## Eu2B2O5 (P-1)
r2SCAN results
formation energy per atom: -3.0 eV atom⁻¹